DFT results

We ran hybrid DFT (HSE06) on an oxygen divacancy (VO–VO) in alpha-quartz GeO2 (charge +1, spin 1/2, about C1 symmetry, nucleus: Ge with 3 O at 1.76 to 1.77 Å and 1 Ge at 2.56 Å, 2.56 Å from the atom with the most spin) (remark: this charge is never the stable one) and found that its C_Q(⁷³Ge) is 24.6 MHz, its nuclear quadrupole coupling asymmetry η is 0.64, its net spin within the atom's Voronoi cell is 0.182 electrons, its s contribution to the site's PAW-sphere spin magnetisation is 0.073 electrons, its integrated p spin density inside the atomic PAW sphere is 0.068 electrons and its d-projected spin magnetization within the atom's PAW sphere is 0.003 electrons.
We ran hybrid DFT (HSE06) on the Ge–H complex (Ge_Al–H_i) in α-Al2O3 (charge +1, spin 1/2, about C1 symmetry, nucleus: Ge with 5 O at 1.82 to 2.14 Å, part of the defect and with the most spin) (remark: this charge is never the stable one) and found that its C_Q(⁷³Ge) is 29.8 MHz, its nuclear quadrupole coupling asymmetry η is 0.56, its net spin within the atom's Voronoi cell is 0.417 electrons, its s contribution to the site's PAW-sphere spin magnetisation is 0.373 electrons, its integrated p spin density inside the atomic PAW sphere is 0.053 electrons and its d-projected spin magnetization within the atom's PAW sphere is 0.001 electrons.